We ran GGA-PBEsol on rhombohedral Pb4SnS2Te3 (R-3m, #166) and found that its minimum optical phonon frequency ω_min at the Γ point (imaginary modes negative) is -33.09 1/cm.